Task: estimate the DFT-PBEsol result for AgLiCuS2 (I-4m2).
Answer: formation energy -0.27 eV/atom

Task: estimate the optB88-vdW result for AgW (Cmmm).
Answer: formation energy 0.68 eV/atom